First-principles data

tetragonal GaAu2AsSe4 [#82] by SCAN+rVV10 => mean atomic volume 25.2 Å^3/atom
CrB-type ScSi, ε_biax = +1% in the (100) plane by PET-OMAD-S (machine-learned potential) => mean atomic volume 17.8 Å^3/atom
trigonal V2Ag2MgBaO8 [#147] by MACE-MPA-0 (machine-learned potential) => mean atomic volume 14.3 Å^3/atom
hexagonal Zr6SiSb2 [#189] by BEEF-vdW => mean atomic volume 21.8 Å^3/atom